galena (lead sulfide), (0 0 1) facet, 14.9 Å film by DFT-r2SCAN => electron affinity 3.34 eV [lab value: PbS (Fm-3m): electron affinity = 4.6 eV (300 K)]
HfZr2S2Se2Te2 in C2, Ti substituting for Zr (site 1 of 2), 1 in 6 by rVV10 => density of states within about 0.4 eV of the Fermi level 0.229 states/eV per atom